We ran PBE on a Fe3Al(110) slab in Fm-3m (slab thickness = 6.1 Å) and found that its surface energy is 2.14 J/m2. When a 2D sheet of ordered W0.5Mo0.5S2 in Cm (2L) is calculated with PBE+D3(BJ), the mean distance to the nearest neighbour is 2.403 Å, the height between the outermost atoms is 9.197 Å and the mean spacing of the layers is 6.045 Å.